First-principles data

## alpha-cristobalite SiO₂ (101) surface carrying 4.9 × 10¹⁴ single silanols/cm², band of the Si-O stretch of OH bonded to Hf and Si (mixed with the bend of OH bonded to Si; motion of the slab's own bonds; one mode per cell) at the reacting site after the step O-HfCl3* + Me2NNH2 → O-HfCl2(NHNMe2)* + HCl (earlier: HfCl4 binds at O-H and loses Cl as HCl), lateral cell size 1.6 nm²
rev-vdW-DF2 results
remark: not checked against measurements; the product may have lower forms
infrared intensity per cell for polarization perpendicular to the surface: 31 km/mol